Simulation summary

- SiO2 on Si(001) under 1.5% biaxial tension, Si dangling bond (backed by three Si, a model of the Pb1 centre) near the interface, 1.1 Å into the Si from interface 1: hybrid DFT (HSE06) (remark: one site in one model; one charge is only metastable; this method failed its lab check) Fermi energy relative to the Si VBM at which charge states 0 and -1 are equally stable 1.02 eV, energy from the 0/-1 defect level up to the conduction band minimum of silicon -0.15 eV, thermodynamic transition level ε(0/-1) relative to the valence band maximum of amorphous SiO2 4.54 eV, trap level (0/-1) below EC of a-SiO2 2.94 eV
- gas-phase reaction SiH3(NiPr2) + H2O → SiH2(NiPr2)(OH) + H2: PBE0-D3(BJ) 298 K reaction enthalpy -89.2 kJ mol⁻¹, reaction entropy at a temperature of 298 K and a pressure of 1 bar -37 J/(mol K)
- Yb on the Hf sublattice at the 180° domain boundary on (010) in polar orthorhombic Hf0.5Zr0.5O2 (Pca2_1, No. 29), sign change of the tetragonal order parameter at a locally Pbca wall, polar sheets in register, layer-by-layer cation order along c, charge -1 defect at (x, y, z) = (0, 0, 0) of the nonpolar parent cell, one every 53 Å² of wall: r²SCAN+rVV10 shortest Yb bond length at the most stable site at the domain wall 2.15 Å, Bader atomic charge of Yb in the minimum-energy configuration at the domain wall 2.21 e, d_min(Yb) in the preferred domain 2.14 Å, Bader charge of Yb in its preferred domain 2.21 e
- gas-phase dissociative electron attachment e⁻ + TiCl2(OMe)2 → TiCl2(OMe) + OCH3⁻: B2GP-PLYP-D3(BJ)//ωB97X-D3(BJ) (remark: not checked against measurements) minimum energy thermochemically required for the reaction at 0 K 2.69 eV
- clean copper (111) surface, reaction [C5HF6O2]* + Ru(EtCp)2 → EtCp* + [C5HF6O2]Ru(EtCp)* (Ru(EtCp)2 = bis(ethylcyclopentadienyl)ruthenium) at a full inhibitor layer of hexafluoroacetylacetone (enol) (bound by Hhfac → C5HO2F6* + ½ H2; 2.7 per nm²), surface cell area 1.48 nm², p = 10 Pa: transition-state theory on rev-vdW-DF2//r²SCAN+rVV10 (remark: not checked against measurements; from a constrained structure, not a true saddle; with estimated vibrations) log10 of the rate constant from the adsorbed state in s⁻¹ at 250 °C -22.3
- atomic F adsorbed on 4H-SiC(0001), with one OH on each top Si atom, adsorbate loading of 1.02 per nm²: r²SCAN+rVV10 (remark: not checked against measurements; a self-trapped state could be lower; the gap nearly closes, so it's sensitive to the cell and method; an idealized termination) Ead (negative values indicate attraction to the surface) -1.81 eV, adsorption energy with respect to 1/2 F2(g) -0.95 eV
- a shorted capacitor of tetragonal (P4mm) PbTiO3 (001) between Pt(001) electrodes, 16 cation planes thick, ending in TiO2 below and PbO above, fcc Pt strained to fit the film, abrupt single-domain model, polarized toward the top interface, planes counted from the interface that the polarization points away from: r²SCAN+rVV10 (remark: not checked against measurements) average Bader charge of the cations in cation plane 1 2.23 e, average Bader charge of the cations in cation plane 2 1.43 e, average Bader charge of the cations in cation plane 3 2.28 e, average Bader charge of the cations in cation plane 4 1.43 e, average Bader charge of the cations in cation plane 5 2.28 e, average Bader charge of the cations in cation plane 6 1.43 e
- HfN (hafnium nitride) (Fm-3m, No. 225), interstitial Co diffusion: HSE06 on r²SCAN geometries (remark: not checked against measurements; a hybrid on so coarse a k-mesh is unreliable in a metal) activation energy for migration in three dimensions 0.53 eV
- suspended 6-cation-layer-thick TiO2 membrane cut parallel to the (112) plane of anatase (I41/amd), both in-plane lattice parameters strained by -2%, bare faces: one-shot HSE06 on r²SCAN+rVV10 orbitals and geometries (remark: not checked against measurements; the k-mesh can miss a band edge) ionization energy averaged over both surfaces 8.86 eV
- gaseous ZrCl2, name: zirconium dichloride: ωB97M-V//ωB97X-D3(BJ) negative-ion energy change on relaxing from the neutral's geometry -0.15 eV
- diamond cubic Si (Fd-3m), vacancy of Si next to interstitial F, in its lowest form at each charge: hybrid DFT (HSE06) lowest principal elastic dipole moment at charge 0 (positive sign: defect expands the lattice) -17.1 eV, second-largest principal component of the elastic dipole tensor for charge state 0 (positive if the defect expands the lattice) 0.3 eV, highest principal component of the elastic dipole tensor, P_max (charge state 0, positive for expansion of the host) 7.0 eV
- α-cristobalite SiO2(101) with 4.9 single Si-OH groups per nm², reaction O-MoCl4* + Si2H6 → O-MoHCl3* + SiH2(SiH3)Cl (ligand swap with a co-reactant; following O-H* + MoCl5 → O-MoCl4* + HCl; the grafted Mo is bonded to one O of the surface), slab model with a 1.63 nm² lateral cell: transition-state theory on rev-vdW-DF2//r²SCAN+rVV10 (remark: not checked against measurements) log k (base 10, s⁻¹) referenced to the adsorbed state, T = 300 °C 5.2, log k (base 10, s⁻¹) referenced to the adsorbed state, T = 400 °C 6.1